PBEsol run on Ga2Li2Se3S (Cm) finished: mean bond length at the S site for 4-fold coordination = 2.466 Å, mean bond length at the Se site for 4-fold coordination = 2.430 Å
PBEsol run on ZnCd2MgTe2S2 (P1) finished: mean bond length at the S site for 4-fold coordination = 2.473 Å
r2SCAN run on Zn4MgS4O (Imm2) finished: mean bond length at the S site for 4-fold coordination = 2.339 Å
r2SCAN run on Lu4SO5 (C2) finished: mean bond length at the S site for 4-fold coordination = 2.616 Å, mean bond length at the O site for 4-fold coordination = 2.290 Å
PBEsol run on Cd3ZnTe2S2 (Cmm2) finished: mean bond length at the S site for 4-fold coordination = 2.520 Å
PBEsol run on Tl2Ni2Fe2TeS3 (C2) (remark: not the ground state) finished: mean bond length at the S site for 4-fold coordination = 2.198 Å, mean bond length at the Te site for 4-fold coordination = 2.529 Å
PBE run on Hg4Zn4Se3STe4 (Pm) finished: mean bond length at the S site for 4-fold coordination = 2.499 Å, mean bond length at the Se site for 4-fold coordination = 2.616 Å
r2SCAN run on Cd3TeSSe (Cm) finished: mean bond length at the S site for 4-fold coordination = 2.580 Å, mean bond length at the Te site for 4-fold coordination = 2.812 Å
r2SCAN run on Zn3Se2S (Imm2) finished: mean bond length at the S site for 4-fold coordination = 2.347 Å
PBEsol run on Cd8Zn4Se5S3Te4 (P1) finished: mean bond length at the S site for 4-fold coordination = 2.489 Å
PBE run on Ta3Se3S (Cm) finished: mean bond length at the S site for 4-fold coordination = 2.609 Å, mean bond length at the Se site for 4-fold coordination = 2.626 Å
PBE run on Li2GeSe2S (Cc) finished: mean bond length at the S site for 4-fold coordination = 2.466 Å, mean bond length at the Se site for 4-fold coordination = 2.491 Å
PBEsol run on La8O4SeS7 (P1) finished: mean bond length at the S site for 4-fold coordination = 2.932 Å
PBEsol run on Cd6S5Se (Cm) finished: mean bond length at the S site for 4-fold coordination = 2.531 Å
PBEsol run on Tl2Ni2Fe2Te3S (C2) (remark: not the ground state) finished: mean bond length at the S site for 4-fold coordination = 2.196 Å, mean bond length at the Te site for 4-fold coordination = 2.521 Å